* Ca3Al (space group Pm-3m): vdW-DF3-opt1 (remark: without LO-TO splitting) top optical phonon 219 cm-1
* Mg2Cd2Se3Te (space group No. 6): SG4 bulk modulus 46 GPa
* CaCd4Se4Te (space group No. 8): SevenNet-l3i5 (machine-learned potential) elastic Debye temperature 213.9 K
* SnPtTe4 (space group P2/m): r²SCAN energy of formation -0.15 eV/atom
* La2SnSe (space group No. 166): PET-OMat-S (machine-learned potential) shear modulus (Hill average) 21.72 GPa, Young's modulus (Hill average) 57.23 GPa, elastic constant C11 76.14 GPa, elastic constant C12 35.98 GPa, elastic constant C13 43.85 GPa, elastic constant C33 70.08 GPa
* Hf2CP (space group No. 194): PBEsol density of states within about 0.2 eV of the Fermi level 0.418 states/eV per atom, shear modulus (Hill average) 132.1 GPa, Young's modulus (Hill average) 323.2 GPa, elastic constant C11 324.2 GPa, elastic constant C12 99.04 GPa, elastic constant C13 134.3 GPa
* MoNi2Ru (space group No. 123): LDA volume 12.0 Å³/atom
* MgTiFe4 (space group No. 216): EAM (force field) volume 14.1 Å³/atom
* Cu2HgSnTeSe3 (space group No. 8): HSE06 computed band gap 0.32 eV
* Al4Si3GeP4 (space group Cm): r²SCAN density 2.591 g/cm³, mean distance to the nearest neighbour 2.352 Å, lattice constant a 19.32 Å, lattice constant b 3.874 Å, lattice constant c 6.702 Å, β of the conventional cell 96.63 °
* Zr3Pt2LiZn3 (space group No. 189): PET-OMAD-S (machine-learned potential) (remark: without LO-TO splitting) top optical phonon 445 cm-1
* Zr3Ti6CN2 (space group No. 12), +1.6% equibiaxial strain in (001): r²SCAN longest distance from C to its first shell of neighbours 2.350 Å, strain normal to the (001) plane -0.943 %
* TiIrRhPt (space group Pmmm): BLYP (remark: doubtful: it includes the strain energy of another functional's geometry) energy of mixing from TiIrPt2 and TiIrRh2 in the P4/mmm structure -30.32 meV/atom
* BePbSn2Te4 (space group No. 10): PBEsol (remark: without LO-TO splitting) top optical phonon 176 cm-1
* Ba2ZnO2Cl2 (space group C2/m): HSE06 computed band gap 5.45 eV
* CsKZrF6 (space group No. 149): PBEsol (remark: doubtful) hole mass (harmonic mean over directions) 3.397 m_e